Computed values

HSE06 on r²SCAN geometries predicts that a Ga atom (bonded to 4 O; 3.63 Å from the defect) at interstitial H (charge -1; as H on metal; nearest metals Zn at 1.7 Å, Zn at 1.7 Å, Zn at 2.6 Å, Zn at 2.8 Å and Zn at 3.3 Å) in glassy InGaZnO<sub>4</sub> (remark: such values missed their lab check; a learned potential made the glass; usually not the lowest form at this charge; includes a lasting rearrangement of the glass) has a ⁷¹Ga QCC (C_Q) of 12.5 MHz.